| crystal | symmetry | case | theory | surface energy γ [J m-2] |
|---|---|---|---|---|
| orthorhombic ZrNiAu | Pnma, #62 | (210) slab, spin-restricted | DFT-r2SCAN | 1.6 |
| Ag8Sn3WTe4S8 | Cm | (010) surface | r2SCAN+rVV10 | 0.7 |
| orthorhombic NbV₃C₂ | Imma, #74 | (001) slab | r2SCAN+rVV10 | 3.3 |
| Pb5Bi4 | P21/m | (100) surface | r2SCAN+rVV10 | 0.4 |